With r2SCAN+rVV10, we obtain for the reaction In-O + H2S → In-SH + H-O of one molecule with one In-O bond in amorphous In2O3 (at one 2.1 Å bond picked as typical, with the attacked In bonded to 5 O, and the leaving O to 4 In at angles of 99°, 106° and 126° to the bond, with the molecule beside it, before it reacts) (remark: a learned potential made the glass; other bonds change too) a distance from the attacked In to the leaving O of 2.32 Å, a distance from the attacked In to the molecule's S of 2.87 Å, a distance from the molecule's S to the transferred H of 1.38 Å and a distance from the leaving O to the transferred H of 2.45 Å.